DFT results

crystal, case, functional, remark, favoured charge state with the Fermi energy at the 4H-SiC VBM [e], stable defect charge in the n-type limit (EF = E_CBM) of 4H-SiC [e]
an O vacancy with added OH near the interface of nitrided SiO2 on the polar faces of 4H-SiC, "0.9 Å into the amorphous SiO2 from interface 1, the Si face, (0001), of 4H-SiC against nitrided SiO2", TASK, one site in one model; shallow levels aren't counted; a lower structure may be missing, 1, -1